We ran r2SCAN+rVV10 on orthorhombic Sc3IrS6 in Fdd2, orthorhombic and found that its theoretical least direct gap is 1.61 eV.
We ran HSE06 hybrid DFT on beta-distrontium silicate and found that its theoretical least direct gap is 6.35 eV, its density is 4.51 g/cm³ and its energy above competing phases is -51 meV/atom. As measured, Sr2SiO4 (orthorhombic, Pnma) has a density of 4.5 g/cm³ (298 K).
When the (110) surface of HfZrO4 in P-1 is calculated with r2SCAN meta-GGA, the surface energy is 1.5 J/m2.
When tetragonal RhTaVO6 in P4_2nm, tetragonal is calculated with r2SCAN+U, the density is 7.42 g/cm³ and the energy above competing phases is 7 meV/atom.
When TiAsS2 in P-3m1 is calculated with r2SCAN meta-GGA, the density is 3.58 g/cm³, the energy above competing phases is 3 meV/atom, the cohesive energy is 4.49 eV/atom and the states at Fermi level is 0.10 per eV per atom.
We ran r2SCAN+rVV10 on the (211) orthorhombic AgInSnSe2S2 surface in Imma, orthorhombic and found that its surface energy is 0.5 J/m2.
When Sr12RuGe3H6O4 in Im-3 is calculated with r2SCAN meta-GGA, the volume is 20 Å³/atom.
When Pb2SbF7 in Cmc21 is calculated with r2SCAN meta-GGA, the bulk modulus is 32 GPa.
When trigonal CaMn2P2 in P-3m1, trigonal is calculated with r2SCAN, Reuss's bound at 300 K, the Reuss bulk modulus at 300 K by r2SCAN is 62.0 GPa.
When Zn3CoSe4 in I-42m is calculated with r2SCAN meta-GGA, the net magnetic moment is 0.0 μB/atom.
When the (211) tetragonal HgBe4Te5 surface in I-4, tetragonal is calculated with r2SCAN+rVV10 (remark: may be polar), the surface energy is 0.7 J/m2.
When trigonal LiMgInF6 in P321, trigonal is calculated with r2SCAN meta-GGA, the volume is 12 Å³/atom.
We ran r2SCAN meta-GGA on ScHf2Ti6N11 in Cm and found that its density is 6.32 g/cm³, its cohesive energy is 6.69 eV/atom and its states at Fermi level is 0.241 per eV per atom.
When BaCd2O3 in Immm is calculated with r2SCAN meta-GGA, the bulk modulus is 103 GPa.
When monoclinic Li2BiAsS4 in P2_1, monoclinic is calculated with HSE06 hybrid DFT, the theoretical band gap is 2.3 eV.
When orthorhombic silver thioaluminate in Pmc2_1, orthorhombic is calculated with r2SCAN+rVV10, the shear modulus is 20 GPa and the Young's modulus is 55 GPa.